DFT results

BePt₄Pd₆Co₄ (I4/mmm), double counting: fixed, bands: r2scan, kelvin: 600 / r2SCAN+DMFT at 600 K with a fixed double counting / magnetic-ion contribution to the states at the poorer edge of the DMFT gap (0 if there is no gap or a wide band sets it) 0.00 %
VRu₂O₅ (P1) / r2SCAN+U / magnetization M 0.00 Bohr magnetons per atom
PbMnGeO4 (Pnma) / r2SCAN+U+rVV10 / enthalpy of formation -1.77 eV atom⁻¹
Cs₃SiH₃I₂ (P3m1) / r2SCAN meta-GGA / volume 33.1 Å³/atom
PtMgCa₄Si₂ (I4/mcm), (411) face / r2SCAN meta-GGA / work function φ 2.96 eV
MgZnSe2 (P3m1) / HSE06 hybrid DFT / magnetization M 0.00 Bohr magnetons per atom
Cd₃Hg₂SeS₄ (I4̄m2) / r2SCAN+rVV10 / B_0 59 GPa
Mn₂SrGe (Cmcm) / r2SCAN meta-GGA / magnetization M 0.00 Bohr magnetons per atom
Co₆Ni₃S₈ (R3m) / r2SCAN+rVV10 / volume 13.8 Å³/atom
Sn₃AlBa (P2/m) / r2SCAN meta-GGA / ρ_calc 5.54 g/cm³ / energy above the convex hull of competing phases 10 meV per atom / E_coh 3.49 eV atom⁻¹ / D(E_F) 0.12 per eV per atom
Mg2TiCN4 (Cm) / r2SCAN+rVV10 / volume 10.2 Å³/atom
Ni₂MnO₅B (P2₁/m) / r2SCAN+U / largest local moment 3.27 μB / magnetization 0.00 T / energy advantage of parallel spin alignment over the best alternative arrangement -5 meV per magnetic atom
cubic cobaltosic oxide / r2SCAN+U / largest local moment 2.45 μB / magnetization 0.00 T / energy advantage of parallel spin alignment over the best alternative arrangement -17 meV per magnetic atom [measured: ordered moment = 3.4 μB (spinel, for Co, neutron diffraction)]
Ca2Sn (Pnma) / r2SCAN meta-GGA / magnetization M 0.00 Bohr magnetons per atom
Fe₃MnTa₂ (R3̄m) / r2SCAN meta-GGA / volume 13.4 Å³/atom
Ga₂NbTiHf₂ (P4̄m2) / r2SCAN meta-GGA / magnetization M 0.00 Bohr magnetons per atom